Simulation summary

crystal & symmetry & system & functional & remark & E_vac − E_F [eV] \\
\hline
Ga₆LaCa₂ & P6/mmm, no. 191 & (101̄0) facet, 6.4 Å thick & WC & - & 3.67 \\
PtPdZn4 & C2/m & (100) surface, 8.1 Å film & DFT-r2SCAN & - & 3.90 \\
RuV₂ & P3̄m1, no. 164 & (0001) facet, 13.3 Å thick & DFT-HSE06 & - & 4.00 \\
AuZr₄Ge & P4/mcc, no. 124 & (101) facet, 4.2 Å thick & DFT-r2SCAN & - & 3.75 \\
LaSnO & P4/nmm & (100) surface, 10.1 Å film & DFT-HSE06 & doubtful & 2.79 \\
Zr₄Hf₄Sc₃ & Immm, no. 71 & (001) facet, 17.4 Å thick & DFT-PBEsol & - & 3.42 \\
thallium nickelate & Pnma, no. 62 & (001) facet, 7.8 Å thick & DFT-PBEsol & doubtful & 5.93 \\
ZnTi₄GeC₂ & P6̄m2, no. 187 & (112̄0) facet, 7.6 Å thick & GAM & - & 3.31 \\
AlIrLa & Pnma, no. 62 & (010) facet, 8.5 Å thick & DFT-r2SCAN & - & 2.85 \\
Nb₂ScB₆ & P6/mmm, no. 191 & (101̄0) facet, 4.6 Å thick & DFT-HSE06 & - & 4.77 \\
YMg₅Ba₄ & - & thin film exposing the (110) face, ~12 Å thick, indexed on the ordered crystal's axes, outermost Ba replaced by Sr & vdW-DF2 & - & 3.10 \\
Sr2MgZn & Fm-3m & (110) surface, 5.6 Å film & DFT-HSE06 & - & 2.77 \\
BiPd₅Se₂ & - & two-dimensional (2D) nanosheet & DFT-HSE06 & - & 5.06 \\
trinickel disulphide & R32, no. 155 & (0001) facet, 9.3 Å thick & DFT-PBEsol & - & 5.34 \\
CuAs₂Se & P3m1, no. 156 & two-dimensional (2D) nanosheet, 2-layer & MGGAC & doubtful & 4.44 \\
Sr2IrN2 & I4/mmm & (001) surface, 18.6 Å film & DFT-r2SCAN & - & 1.47 \\
Zr₆C₅ & C2/m, no. 12 & (110) facet, 9.5 Å thick & DFT-r2SCAN & - & 2.54 \\
Al₃CuRu₂ & Pmma, no. 51 & (100) facet, 10.4 Å thick & HSE12s & - & 4.76 \\
FeTi₄ & I4/m, no. 87 & (100) facet, 14.1 Å thick & MS-PBEl & - & 3.63 \\
Ca2AgN & Cmcm & (001) surface, 9.8 Å film & r2SCAN+D3(BJ) & - & 2.70 \\
Ag₃Au₂ & - & thin film exposing the (100) face, approx. thickness 10 Å, Cu instead of the outermost Ag & DFT-PBEsol & doubtful & 4.95 \\
NbCu2Zn3 & P4/mmm & (110) surface, 4.0 Å film & DFT-PBEsol & - & 4.39 \\
InZnY₂ & - & thin film exposing the (110) face, approx. thickness 8 Å, Cd instead of the outermost In & DFT-HSE06 & - & 3.74 \\
Al₄Pd₅Ta & P4/mmm, no. 123 & (101) facet, 8.7 Å thick & HSE12s & doubtful: the k-mesh, or the interpolation on it, may be too coarse & 4.23 \\